First-principles data

We ran DFT-r2SCAN on NbAgZn2 (P4/mmm) and found that its mean Bader charge (Nb) is 0.57 e, its mean Bader charge (Ag) is -0.26 e and its mean Bader charge (Zn) is -0.15 e.

When Ba2Rh4SnSb3 (P-4m2) is calculated with DFT-r2SCAN, the mean Bader charge (Ba) is 1.26 e, the mean Bader charge (Rh) is -0.72 e, the mean Bader charge (Sn) is 0.34 e and the mean Bader charge (Sb) is 0.01 e.

When CuEu (Pnma, orthorhombic) is calculated with DFT-r2SCAN, the mean Bader charge (Eu) is 1.06 e and the mean Bader charge (Cu) is -1.06 e.

When InMnAgCl₆ (P4₂nm, tetragonal) is calculated with r²SCAN+U, the mean Bader charge (Ag) is 0.65 e, the mean Bader charge (Mn) is 1.48 e, the mean Bader charge (In) is 1.76 e and the mean Bader charge (Cl) is -0.65 e.